Simulation summary

Calculations on Te_Se in cubic Cd4TeSe3 (P-43m) (in the growth that favours it most) with r²SCAN+rVV10 with HSE06 band edges yield a ΔH_f (E_F = E_VBM + E_g/2) of 0.03 eV.
Calculations on Cr_Al in rhombohedral CdAlSbTe (R3m) (in the growth that favours it most) with r²SCAN+rVV10 with HSE06 band edges yield a ΔH_f (E_F = E_VBM + E_g/2) of 1.44 eV.